Calculated properties

Q: What does TASK on r2SCAN geometries give for the monoclinic β polymorph of Ga₂O₃ (C2/m) with Ga-site Ti doping (site fraction 8.33%, dopant density 3.2×10²¹/cm³) (periodic array of neutral dopants, site beside 6 O, at the undoped r2SCAN lattice, no spin-orbit coupling) (remark: not checked against measurements)?
A: The mean energy of the lowest majority-spin Ti d level in the conduction band (above the valence band edge) is 5.06 eV, the bottom of the lowest majority-spin Ti d level in the conduction band (above the valence band edge) is 4.90 eV, the top of the lowest majority-spin Ti d level in the conduction band (above the valence band edge) is 5.25 eV, the filling of the lowest majority-spin Ti d level in the conduction band is 0.0 % and the share on Ti of the lowest majority-spin Ti d level in the conduction band is 87 %.